First-principles data

[DFT (PBE)] Zn2HgCd3S6 (P3m1, no. 156), lattice parameters set to Cd3HgZn2Se6 values: mean distance to the nearest neighbour = 2.574 Å, mean distance from the S site to its 4 nearest neighbours = 2.625 Å
[DFT (PBE)] Ga5AlN6 (P31m), +1.5% biaxial strain in the (0001) plane: lowest optical phonon at the zone centre (negative if imaginary) = 145.3 cm⁻¹, mean electronic relative permittivity = 5.817, long-wavelength refractive index (mean over directions) = 2.412
[DFT (PBEsol)] BN, nanosheet, +1% in-plane biaxial strain: mean distance to the nearest neighbour = 1.461 Å, height between the outermost atoms = 0.000 Å, shortest distance from B to its first shell of neighbours = 1.461 Å, longest distance from B to its first shell of neighbours = 1.461 Å
[hybrid DFT (HSE06)] Y4Sb2Se3 (P-43m, no. 215): calculated band gap = 0.54 eV
[DFT (r2SCAN)] Sn6SiC5 (Cm, no. 8), at 6 GPa: lattice constant a = 13.55 Å, lattice constant b = 3.125 Å, lattice constant c = 10.74 Å, density = 6.765 g/cm³, mean distance to the nearest neighbour = 1.995 Å, shortest distance from Sn to its first shell of neighbours = 2.100 Å
[MACE-MPA-0 (machine-learned potential)] Al2GaN2As (Imm2, no. 44): energy of formation = -0.73 eV/atom
[optB88-vdW] ZnMg2O3 (P-3m1, no. 164), ε_biax = +0.5% in the (11-20) plane: mean electron mass = 0.30 m_e
[vdW-DF-cx] ZrHf4Se9Te (P3m1, no. 156) (remark: doubtful: it includes the strain energy of another functional's geometry): energy of formation = -1.35 eV/atom
[WC] TaS2, nanosheet, +4% in-plane biaxial strain: work function = 5.12 eV
[DFT (PBE)] MoNbCN (P3m1, no. 156), ε_biax = +2.4% in the (0001) plane: density of states within about 0.2 eV of the Fermi level = 0.408 states/eV per atom, energy relative to the unstrained cell = 22.43 meV/atom, mean in-plane stress, positive in tension = 13.17 GPa
[DFT (LDA)] Ga2InMn9 (P-62m, no. 189), ε_biax = -1% in the (0001) plane: density of states within about 0.4 eV of the Fermi level = 1.138 states/eV per atom, spin polarisation near the Fermi level = -10.63 %, largest spin moment on one atom = 0.692 μB
[DFT (PBEsol)] PtIr3 (Pm-3m, no. 221): density of states within about 0.2 eV of the Fermi level = 1.227 states/eV per atom, shear modulus (Hill average) = 191.7 GPa, Young's modulus (Hill average) = 488.7 GPa, elastic constant C11 = 563.7 GPa, elastic constant C12 = 259.9 GPa, elastic constant C44 = 224.0 GPa